Computed values

crystal & space group & system & functional & remark & result & observed \\
\hline
MgGaAlO4 & Imma & Cu replacing Mg, 1 in 4 & GGA-PBEsol & - & M_tot per cell 0.999 μB; largest on-site spin moment 0.608 μB & - \\
Sc2Y & R-3m & (11-20) facet, 6.7 Å film & GGA-PBEsol & - & WF 3.05 eV & - \\
Bi3SbTe6 & Cm & sheet, 1 layer & HSE & - & ionization potential (IP) 5.55 eV & - \\
Na5Cl3Br2 & C2/m & (100) facet, 18.2 Å film & GGA-PBEsol & - & ionization potential (IP) 6.46 eV & - \\
HfTa2C3 & Cmcm & (001) surface, 6.7 Å film & GGA-PBEsol & - & surface energy 1.78 J/m2 & - \\
KMnS2 & C2/c & - & PET-OMat-S (machine-learned potential) & - & enthalpy of formation -0.92 eV atom⁻¹ & - \\
GeSe2 & Fdd2 & - & GGA-PBEsol & doubtful: it includes the strain energy of another functional's geometry & enthalpy of formation -0.20 eV atom⁻¹ & GeSe2 (phase not stated): formation enthalpy -93.2 kJ/mol (298.15 K) \\
W4S5SeTe2 & Cm & - & r2SCAN+D3(BJ) & - & lattice parameter a 26.51 Å; b 3.269 Å; unit cell dimension c 5.661 Å; lattice parameter β (conventional cell) 102.3 ° & - \\
AlGa3P3As & Cm & - & r²SCAN & - & volume 20.9 A^3/atom & - \\
VZn3 & Pm-3m & Al replacing Zn, 1 in 24 & GGA-PBE & - & density of states within about 0.4 eV of the Fermi energy 0.513 states/eV per atom & - \\
TiV2WO10 & Pmn21 & - & PET-OMat-S (machine-learned potential) & - & ω_max(Γ) of the simulation cell 971.0 cm⁻¹ & - \\
CsRbClBr & P4/mmm & - & PET-OMAD-S (machine-learned potential) & - & volume 40.9 A^3/atom & - \\